Calculated properties

[GGA-PBE] NbTaAl2O8 (space group P2, monoclinic): mean distance from Al to its 8 nearest neighbours = 2.200 Å